Crystal & Symmetry & System & Method & Remark & Result & observed \\
\hline
ordered Mg$_{0.5}$Zn$_{0.5}$O & R$\bar{3}$m & - & HSE06@PBE & - & calculated band gap 4.2 eV & Mg0.5Zn0.5O (alloy): band gap 4.5 eV (film) \\
TaNb2N3 & Cm & - & DFT (PBE) & - & density 10.34 g/cm³; mean distance to the nearest neighbour 2.223 Å; lattice constant a 10.72 Å; lattice constant b 2.914 Å; lattice constant c 8.735 Å; β of the conventional cell 105.8 ° & - \\
ScTaGe$_{4}$ & F222 & +1.6% uniaxial deformation along [100], cell otherwise fixed & DFT (PBE) & - & calculated band gap 0.0 eV & - \\
WSiGe & P3$_{2}$12 & +1.5% axial strain in the [0001] direction & MACE-MPA-0 (machine-learned potential) & without LO-TO splitting & highest zone-center phonon frequency 317 cm-1 & - \\
ordered Cd$_{0.5}$Zn$_{0.5}$O & P$\bar{4}$m2 & - & DFT-LDA & - & lattice constant c 4.864 Å; density 6.497 g/cm³; mean distance to the nearest neighbour 2.011 Å; shortest distance from Zn to its first shell of neighbours 1.960 Å; longest distance from Zn to its first shell of neighbours 1.960 Å & - \\
LaSc$_{2}$N$_{3}$ & P$\bar{3}$m1 & - & MACE-MPA-0+D3(BJ) (machine-learned potential) & - & formation energy -1.8 eV/atom & - \\
ordered In$_{0.25}$Ga$_{0.25}$Al$_{0.5}$N & Pm & ε$_{biax}$ = +2.4% in the (010) plane & DFT (PBEsol) & - & mean electron effective mass 0.18 m_e & - \\
cubic perovskite LAO & - & ε$_{biax}$ = -2% in the (111) plane & HSE03 & - & calculated smallest direct gap 4.678 eV & unstrained LaAlO3 (perovskite, R-3c): band gap 5.6 eV \\